First-principles data

RPBE//rev-vdW-DF2 predicts that the reaction Ru(C2H5)Cp(CO)2* → Ru(cyclo[CCHCHCHCH])(C2H5)(CO)2* + H* on Ru(0001) precovered with 3.1 C2H5 per nm² (periodic surface cell of 1.59 square nanometres) (remark: the reactant is unbound in this method, so this means little) has an activation barrier from the adsorbed reactant of 0.94 eV. RPBE//rev-vdW-DF2 gives the reaction Mo(CH2CHCH2)Cp(CO)2* → Mo(cyclo[CCHCHCHCH])(CH2CHCH2)(CO)2* + H* on Mo(321) (remark: a lower path, on which other bonds change too, may exist; the barrier may be far too high, as the path may not begin at the reactant's lowest pose) an activation barrier from the adsorbed reactant of 1.64 eV and an energy of the transition state relative to the gas-phase reactant of -0.71 eV.